Pb4SeBr6 (Imm2): theory against experiment

Band gap. Measurements give 1.6 eV (optical gap, single crystal, 298 K, approximate value, reflectance). Calculations give 2.29 eV with r2SCAN+rVV10, 2.73 eV with HSE06 and 2.30 eV with r2SCAN.

Density. Experiment gives 6.886 g/cm³ (orthorhombic, X-ray density) and 6.84 g/cm³ (orthorhombic, experimental, not from X-rays). Calculations give 6.6 g/cm³ with r2SCAN and 6.84 g/cm³ with r2SCAN+rVV10.